DFT results

With r2SCAN, we obtain for the ScZrZn2 (010) surface (Cmcm) (thickness t = 9.3 Å) a calculated E_gap of 0.0 eV.
With HSE06, we obtain for ZrMoN2 (Pnma) a calculated E_gap of 0.0 eV.
Calculations on the LaPdGe2Si (100) surface (I4mm) (thickness t = 4.4 Å) with r2SCAN yield a calculated E_gap of 0.0 eV.
With HSE06, we obtain for Mg3Ru (I4/mmm) a calculated E_gap of 0.0 eV.
Calculations on the (11-20) surface of PbVAsO6 (P312) (7.5 Å film) with PBEsol yield a calculated E_gap of 1.7 eV.
With optB86b-vdW, we obtain for IrCu3 (P63/mmc) a calculated E_gap of 0.0 eV.
Calculations on Bi6Se4S2Te3 (P-1) with B3LYP yield a calculated E_gap of 1.9 eV.
With evGW@r²SCAN, we obtain for Ca2Sc3InO8 (Cm) a calculated E_gap of 6.2 eV.
Calculations on the (100) surface of Y2Pt2Bi (P4/mbm) (11.8 Å film) with AM05 yield a calculated E_gap of 0.0 eV.
Calculations on the Mg6Pd2Zn (11-20) surface (P-3m1) (thickness t = 9.2 Å) with PBEsol yield a calculated E_gap of 0.0 eV.
Calculations on CaMg2Cu4 (I4/mcm) with HSE06 yield a calculated E_gap of 0.0 eV.
Calculations on the TlFeSe2 (100) surface (C2/m) (thickness t = 5.1 Å) with HSE06 (remark: doubtful) yield a calculated E_gap of 0.2 eV. Experiment gives bulk TlFeSe2 (C2/m) a band gap of 0.68 eV (electrical conductivity vs temperature).